[RPBE//rev-vdW-DF2] MoO(acac)2(OH) adsorbed on Mo(321), acac: acetylacetonate (remark: the same calculation in rev-vdW-DF2 missed its lab check): E_f (vs. Mo(s), CH₄(g), H₂O(g), H₂(g)) = 8.51 eV
[DD-PBE0] interstitial O in amorphous InGaZnO4 of low density (5.24 g/cm³), at a site where it rests at charge 0 as a peroxide ion, with O bonded to In at 2.18 Å, In at 2.21 Å, and O bonded to Ga at 1.96 Å, In at 2.22 Å, Fermi level at the conduction band minimum, against ½O2 (remark: a learned potential made the glass; not checked against measurements, and a related check on crystals missed; one site in one model): E_f (q = 0) = 0.64 eV, E_f (q = -2) = -3.07 eV
[r2SCAN+rVV10//rev-vdW-DF2] Co/Si-terminated CoSi(100) with adsorbed cyclo-CH(SiI)CHCHCHCH (remark: the same calculation in rev-vdW-DF2 missed its lab check; the slab's lower magnetic state isn't used): E_f (vs. HI(g), SiH₄(g), CH₄(g), H₂(g)) = 3.06 eV
[optB88-vdW//rev-vdW-DF2] atomic H adsorbed on Al-terminated γ-TiAl(110) (remark: the same calculation in rev-vdW-DF2 missed its lab check): E_form (ref. H₂(g)) = -0.55 eV
[r2SCAN+rVV10//rev-vdW-DF2] CCC adsorbed on the Al-terminated Al₃Ta(110) surface (remark: the same calculation in rev-vdW-DF2 missed its lab check): formation energy referenced to gas-phase CH₄ and H₂ = 4.90 eV
[r2SCAN+rVV10//rev-vdW-DF2] ring fragment cyclo[C(C(C)(CH₃))CHCHC(CH₂)CHCH] adsorbed on the Ru(10-11) facet (remark: the same calculation in rev-vdW-DF2 missed its lab check): formation energy referenced to gas-phase CH₄ and H₂ = 7.65 eV
[RPBE//rev-vdW-DF2] Mo((CH3)3CN)(N(CH3)2) adsorbed on Si-terminated hexagonal MoSi2(10-11) (remark: the same calculation in rev-vdW-DF2 missed its lab check): E_f (vs. Mo(s), CH₄(g), NH₃(g), H₂(g)) = 6.62 eV
[rev-vdW-DF2] CCHCCHCO on Rh(111) (remark: this method missed its lab check): ΔEf (vs. CH₄(g), H₂O(g), H₂(g)) = 5.59 eV
[optB88-vdW//rev-vdW-DF2] MoNBr₃* on the Mo/N-terminated β-Mo₂N(001) surface (remark: the same calculation in rev-vdW-DF2 missed its lab check): E_f (vs. Mo(s), HBr(g), NH₃(g), H₂(g)) = -5.74 eV
[r2SCAN+rVV10//rev-vdW-DF2] WO(N(CH3)2) adsorbed on W(110) (remark: the same calculation in rev-vdW-DF2 missed its lab check): formation energy referenced to solid W and gas-phase CH₄, NH₃, H₂O and H₂ = -0.25 eV
[rev-vdW-DF2] CoOCp adsorbed on Co(0001) (remark: this method missed its lab check): E_f (vs. Co(s), CH₄(g), H₂O(g), H₂(g)) = 4.80 eV
[rev-vdW-DF2] CH₃NCH on Ir(111) (remark: this method missed its lab check): ΔEf (vs. CH₄(g), NH₃(g), H₂(g)) = 1.37 eV
[HSE] F_O defect in a-In-Ga-Zn-O with a cation ratio of In:Ga:Zn = 1:1:2, averaged over sites, Fermi level at EC, chemical potentials from ½F₂ and ½O₂ (remark: a learned potential made the glass; not checked against measurements): E_f (q = +1) = -0.65 eV
[rev-vdW-DF2] AlF2 adsorbed on Al/Ir-terminated IrAl(110) (remark: this method missed its lab check): formation energy E_f with respect to solid aluminum and gaseous HF and H₂ = -4.60 eV
[DD-PBE0] interstitial O in amorphous Ga-Zn-O with an Ga/Zn atomic ratio of 5/1, at a site where it rests at charge 0 as a peroxide ion, with O bonded to Ga at 1.82 Å, and O bonded to Zn at 1.92 Å, Ga at 1.92 Å, Fermi level at the conduction band minimum, against ½O2 (remark: a learned potential made the glass; not checked against measurements, and a related check on crystals missed; one site in one model): E_f (q = 0) = 1.37 eV, E_f (q = -2) = -3.16 eV
[rev-vdW-DF2] Pt(cyclo[C(CH2)CHCHCHCH]) adsorbed on Si-terminated PtSi(011) (axes b < a < c) (remark: this method missed its lab check): formation energy E_f with respect to solid platinum and gaseous CH₄ and H₂ = 5.04 eV
[HISS] near-interfacial O_i defect in an a-SiO₂/a-InGaZnO₄ stack, 1.1 Å from interface 2 in a-InGaZnO₄, bonded to 3 In for q = +2 and to 1 Ga + 2 Zn for q = -2, EF at the VBM of a-InGaZnO₄, relative to O₂ molecules (remark: one site in one model; the defect moves or rebonds away from this site; not converged with the cell's size; not checked against measurements): E_f (q = +2) = -1.96 eV
[optB88-vdW//rev-vdW-DF2] Co(CH₂CHCH₂)(CO) on the mixed cobalt/silicon-terminated CoSi₂ (110) surface (remark: the same calculation in rev-vdW-DF2 missed its lab check): E_f (vs. Co(s), CH₄(g), H₂O(g), H₂(g)) = 3.43 eV
[rev-vdW-DF2] CH₃C(CH)CH₂ adsorbed on the Si-terminated Mo₃Si(110) surface (remark: this method missed its lab check): formation energy referenced to gas-phase CH₄ and H₂ = 3.07 eV
[HSE] N_O defect in a-In-Ga-O (In/Ga = 1/1), EF at CBM, vs. ½N₂ and ½O₂, original O-site coordination: 1 Ga (1.83 Å) + 2 In (2.09, 2.10 Å) (remark: a learned potential made the glass; not checked against measurements, and a related check on crystals missed; a single hole may be bound too weakly; one site in one model): E_f (q = 0) = 4.64 eV
[DD-PBE0] O-site N dopant in a-Ga₂O₃, O site, originally CN = 3 with r(O–Ga) = 1.82, 1.87, 2.16 Å, EC − EF = 0, w.r.t. ½N₂ and ½O₂ (remark: a learned potential made the glass; not checked against measurements, and a related check on crystals missed; a single hole may be bound too weakly; one site in one model): E_f (q = 0) = 4.64 eV
[rev-vdW-DF2] Ti(C₂H₅)Cl₃ adsorbed on the Al-terminated Al₃Ti(110) surface (remark: this method missed its lab check): E_f (vs. Ti(s), CH₄(g), HCl(g), H₂(g)) = -4.48 eV
[optB88-vdW//rev-vdW-DF2] COH adsorbed on Al/Rh-terminated RhAl(110) (remark: the same calculation in rev-vdW-DF2 missed its lab check): ΔEf (vs. CH₄(g), H₂O(g), H₂(g)) = 1.94 eV
[HSE] oxygen vacancy near the a-HfO₂/a-InGaZn₄O₇ interface, 0.2 Å from interface 1 in a-HfO₂, coordinated by 2 Hf and 1 Zn, EF at the a-InGaZn₄O₇ VBM, chemical potential referenced to O₂ molecules (remark: one site in one model; not checked against measurements): E_f (q = 0) = 5.74 eV
[DD-PBE0] N on O's site in amorphous In-Ga-Zn oxide (In:Ga:Zn = 2:1:3), at an O site originally bonded to In at 2.19 Å, In at 2.22 Å, In at 2.23 Å, In at 2.25 Å, Fermi level at the conduction band minimum, against ½N2 and ½O2 (remark: a learned potential made the glass; not checked against measurements, and a related check on crystals missed; a single hole may be bound too weakly; one site in one model; includes a lasting rearrangement of the glass): E_f (q = 0) = 4.80 eV